Computed values

isolated Cu adatom on Ru(0001) whose top layer contains Zr at a fraction of 1/4
functional: r2SCAN+rVV10
remark: the added element's arrangement is assumed
shortest adatom–Ru bond length at the global-minimum site: 2.50 Å
Δz from the clean surface's topmost atom, at the most stable binding site: 1.48 Å
atoms-in-molecules (AIM) charge at the lowest-energy site: -0.13 e
absolute Hirshfeld spin moment of the adatom at its most stable site: 0.00 Bohr magnetons